DFT (r2SCAN) gives Ca2Pd4Ga3Al (#115) an intraband plasma frequency of 4.70 eV, an rms band velocity at the Fermi level of 5.83 ×10⁵ m/s, a ρ0λ product of 13.8 ×10⁻¹⁶ Ω m², a minimum plasma frequency of 4.15 eV, a maximum plasma frequency of 4.95 eV and a product of resistivity and electron mean free path along the most favourable axis of 11.8 ×10⁻¹⁶ Ω m². DFT (r2SCAN) gives Ba(NH2)2 (I41/amd) a m* of holes parallel to the (001) plane of 0.78 m₀ and a hole effective mass along [001] of 20 m₀. r2SCAN+rVV10 shifted to the HSE06 gap predicts that Fr2(OH)Cl (#11) has a long-wavelength refractive index of 1.67, a high-frequency dielectric constant ε∞ of 2.77, a refractive index n (λ = 589 nm) of 1.69, a double refraction at long wavelengths of 0.009, a double refraction for 589 nm light of 0.012 and a reciprocal dispersive power of 47. r2SCAN+rVV10 predicts that La6YTe8 (Fm-3m) has an ε2^inter(3 eV) of 4.6 and an ε2^inter(5 eV) of 10. DFT (r2SCAN) gives Sc3PS2 (#71) a heat of formation of -2.0 eV atom⁻¹. DFT (r2SCAN) predicts that Ca2Ni2In (#15) (remark: metallic, and in good metals electrons carry most of the heat) has a B/G ratio of 2.19, a vl of 4.44 km s⁻¹, a shear wave velocity of 2.36 km s⁻¹, a Debye sound velocity vD of 2.64 km s⁻¹, a characteristic Debye temperature Θ of 286 K and a minimum lattice contribution to the thermal conductivity of 0.67 W/mK. DFT (r2SCAN) gives NaHfO(PO4) (#15) a cell volume per atom of 13 A^3/atom. hybrid DFT (HSE06) predicts that LiAu2Br5 (#1) has a calculated minimum vertical gap between the valence and conduction bands of 1.23 eV, a bandgap calculated with spin–orbit coupling (SOC) of 1.21 eV and a calculated smallest direct gap including spin–orbit coupling (SOC) of 1.22 eV. r2SCAN+rVV10 predicts that C18H46Cl2N2O2Si2 (P-1) has a mean Bader atomic volume of nitrogen of 10.0 Å3, a mean Bader atomic volume of hydrogen of 6.7 Å3, a mean Bader atomic volume of silicon of 4.0 Å3, a mean Bader atomic volume of carbon of 9.8 Å3, a mean Bader atomic volume of oxygen of 16.0 Å3 and a mean Bader atomic volume of chlorine of 35.8 Å3. DFT (r2SCAN) predicts that La2Ni3IrSi4 (P4mm) has a La 5d projected DOS at the Fermi level (states/eV per La atom) of 0.67, a La 4f projected DOS at the Fermi level (states/eV per La atom) of 0.072, a Ni 3d projected DOS at the Fermi level (states/eV per Ni atom) of 0.60, an Ir 5d projected DOS at the Fermi level (states/eV per Ir atom) of 0.38 and a Si 3p projected DOS at the Fermi level (states/eV per Si atom) of 0.40. DFT (r2SCAN) predicts that LiPdPtGa (#119) has a first-neighbor distance r(Li–Pd) of 2.61 Å, a first-neighbor distance r(Li–Pt) of 2.61 Å and a first-neighbor distance r(Pd–Ga) of 2.61 Å. DFT (r2SCAN) gives BaSn2O3 (Cmcm) a number of electrons in occupied 5p states per Ba atom of 5.9, a Ba 5p-band center vs. VBM (occupied states) of -12.35 eV, a number of electrons in occupied 5s states per Sn atom of 1.4, a Sn 5s-band center vs. VBM (occupied states) of -5.11 eV, a number of electrons in occupied 5p states per Sn atom of 1.4 and a Sn 5p-band center vs. VBM (occupied states) of -3.18 eV. DFT (r2SCAN) gives BaNd2Sc2O7 (#136) a cell volume per atom of 14 A^3/atom. r2SCAN+rVV10 gives CsRb2SbI6 (#146) a cell volume per atom of 51 A^3/atom. r2SCAN+rVV10 gives RbOsBr6 (#166) an electron effective mass for density of states calculations of 6.6 m₀, an effective density of states for electrons at T = 300 K of 4.2e+20 cm^-3, a gap to the next-higher conduction band in the same spin channel of 0.04 eV, an effective mass (holes) of 1.3 m₀, a hole density-of-states effective mass of 1.4 m₀ and an effective density of states in the valence band at 300 K of 4.3e+19 cm^-3. DFT (r2SCAN) predicts that K2CdP2O6 (C2/m) has an electron effective mass for density of states calculations of 0.69 m₀, an effective density of states for electrons at T = 300 K of 1.4e+19 cm^-3, an energy difference between the first and second conduction bands of 2.23 eV, an effective mass (holes) of 1.1 m₀, a hole density-of-states effective mass of 3.0 m₀ and an effective density of states in the valence band at 300 K of 1.3e+20 cm^-3.